At the r²SCAN+rVV10 with HSE06 band edges level, the cubic indium antimonide (110)/orthorhombic phosphorus (010) heterojunction shows a valence offset (film less substrate) of -0.12 eV and a conduction offset (film less substrate) of -0.43 eV. At the r²SCAN+rVV10 with HSE06 band edges level, the pyroxene-type BiGaO3 (010)/rhombohedral AgScO2 (0001) heterojunction shows a valence offset (film less substrate) of -0.48 eV and a conduction offset (film less substrate) of -1.06 eV. According to r²SCAN+rVV10 with HSE06 band edges, the tetragonal silver tetrafluoroaurate (101)/hexagonal boron nitride (0001) heterojunction has a valence offset (film less substrate) of -1.15 eV and a conduction offset (film less substrate) of -4.37 eV. According to r²SCAN+rVV10 with HSE06 band edges, the orthorhombic TiP2S6 (100)/trigonal barium antimonate (10-12) heterojunction has a valence offset (film less substrate) of 2.10 eV and a conduction offset (film less substrate) of -0.44 eV. According to r²SCAN+rVV10 with HSE06 band edges, the anti-Ruddlesden–Popper Ca4Bi2O (001)/tetragonal Ba2ZnN2 (001) heterojunction has a valence offset (film less substrate) of 1.31 eV and a conduction offset (film less substrate) of 1.05 eV. At the r²SCAN+rVV10 with HSE06 band edges level, the tetragonal zirconia (100)/tetragonal InGaAs2 (100) [zincblende (110)] heterojunction shows a valence offset (film less substrate) of -3.15 eV and a conduction offset (film less substrate) of 1.98 eV. At the r²SCAN+rVV10 with dielectric-dependent hybrid r²SCAN band edges level, the cubic gallium phosphide (110)/tetragonal copper gallium sulfide (110) heterojunction shows a valence offset (film less substrate) of 0.18 eV. According to r²SCAN+rVV10 with HSE06 band edges, the defect chalcopyrite zinc aluminum selenide (100)/cubic lanthanum oxide (110) heterojunction has a valence offset (film less substrate) of -1.98 eV and a conduction offset (film less substrate) of -3.67 eV.